According to rev-vdW-DF2, SiHF2* → SiHF* + F* on Ir(111) has a Si-F distance in the transition state (breaking bond) of 2.15 Å, a magnitude of the transition state's imaginary frequency (rigid slab) of 134 cm-1, a net Bader charge on the adsorbate in the transition state of 0.12 e and a zero-point correction to the forward barrier of -0.05 eV.